Simulation summary

1. BeBrCl (space group Ima2), -2% uniaxial strain along [001]: DFT-LDA (remark: doubtful) hole conductivity effective mass (directional harmonic mean) 4.283 m₀
2. tetragonal Pb<sub>2</sub>ZrTiO<sub>6</sub> (space group I4mm): DFT (PBE) hole conductivity effective mass (directional harmonic mean) 0.554 m₀
3. monoclinic SnSSe (space group C2/m): PBE+D3(BJ) hole conductivity effective mass (directional harmonic mean) 0.754 m₀
4. orthorhombic SiO<sub>2</sub> (space group Pna2<sub>1</sub>), biaxially strained by +3% in the (001) plane: DFT (PBE) (remark: doubtful) hole conductivity effective mass (directional harmonic mean) 1.789 m₀
5. orthorhombic TiZr<sub>2</sub>O<sub>6</sub> (space group Immm): DFT-LDA (remark: doubtful) hole conductivity effective mass (directional harmonic mean) 0.670 m₀
6. ScBiAl2O6 (space group R3), -0.8% uniaxial strain along [0001]: mBJ hole conductivity effective mass (directional harmonic mean) 1.775 m₀
7. trigonal Ga<sub>8</sub>Se<sub>5</sub>S<sub>3</sub> (space group P3m1): RPBE+D3 hole conductivity effective mass (directional harmonic mean) 0.313 m₀
8. 39R-SiC, biaxially strained by +1.5% in the (0001) plane: DFT (PBEsol) hole conductivity effective mass (directional harmonic mean) 0.505 m₀, total energy per atom referenced to zero strain 8.305 meV/atom, mean in-plane stress (negative in compression) 8.394 GPa [observed: unstrained SiC (α, P63mc): hole mass 1 m_e (weighted average)]
9. monoclinic RbAlPBr (space group Cc), biaxially strained by +1.5% in the (100) plane: PBE+D3(BJ) hole conductivity effective mass (directional harmonic mean) 2.118 m₀, total energy per atom referenced to zero strain 1.333 meV/atom, mean in-plane stress (negative in compression) 0.473 GPa
10. trigonal Ga<sub>4</sub>Se<sub>3</sub>S (space group P3m1), biaxially strained by -1.5% in the (0001) plane: DFT-LDA hole conductivity effective mass (directional harmonic mean) 0.301 m₀
11. monoclinic ScAlO<sub>3</sub> (space group C2/c), at a pressure of 12 GPa: DFT (PBE) hole conductivity effective mass (directional harmonic mean) 0.934 m₀
12. Zn6SSe3Te2 (space group P3m1), at 3 GPa: optB88-vdW hole conductivity effective mass (directional harmonic mean) 0.249 m₀
13. ilmenite-type CdSnO<sub>3</sub>: GLLB-SC (remark: doubtful) hole conductivity effective mass (directional harmonic mean) 3.467 m₀
14. monoclinic Mg<sub>5</sub>Zn<sub>2</sub>O<sub>7</sub> (space group C2/m), +1.5% [010] uniaxial strain: r²SCAN+D4 hole conductivity effective mass (directional harmonic mean) 2.086 m₀
15. trigonal ZrSiC<sub>2</sub> (space group P3m1): DFT (PBE) (remark: doubtful) hole conductivity effective mass (directional harmonic mean) 1.184 m₀
16. rhombohedral Li<sub>2</sub>TaAsO<sub>6</sub> (space group R3): DFT (PBE) hole conductivity effective mass (directional harmonic mean) 3.572 m₀
17. monoclinic Sn<sub>4</sub>Se<sub>5</sub>S<sub>3</sub> (space group Cm), +1% [100] uniaxial strain: PBE+D3 (remark: doubtful) hole conductivity effective mass (directional harmonic mean) 0.724 m₀
18. trigonal Cd<sub>2</sub>Mg<sub>6</sub>S<sub>5</sub>Se<sub>3</sub> (space group P3m1): mBJ hole conductivity effective mass (directional harmonic mean) 0.613 m₀
19. orthorhombic CaSrTi<sub>2</sub>O<sub>6</sub> (space group Pmm2): r²SCAN+rVV10 (remark: doubtful) hole conductivity effective mass (directional harmonic mean) 1.332 m₀
20. tetragonal Sn<sub>2</sub>SbTaO<sub>6</sub> (space group I4/m): DFT (PBE) hole conductivity effective mass (directional harmonic mean) 0.394 m₀
21. Sn<sub>2</sub>SeTe, nanosheet: DFT (PBE) (remark: doubtful: the k-points may have missed a band edge, or a crossing of bands) hole conductivity effective mass (directional harmonic mean) 0.085 m₀
22. orthorhombic Sr<sub>2</sub>OCl<sub>2</sub> (space group Cmmm), at the lattice parameters of Ba<sub>2</sub>OCl<sub>2</sub>: DFT (PBEsol) (remark: doubtful) hole conductivity effective mass (directional harmonic mean) 2.318 m₀
23. BeZnSTe (space group Cm), -1.6% biaxial strain in the (001) plane: DFT (PBEsol) (remark: doubtful) hole conductivity effective mass (directional harmonic mean) 0.304 m₀
24. trigonal SnSi<sub>4</sub>C<sub>5</sub> (space group P3m1): DFT-LDA hole conductivity effective mass (directional harmonic mean) 0.607 m₀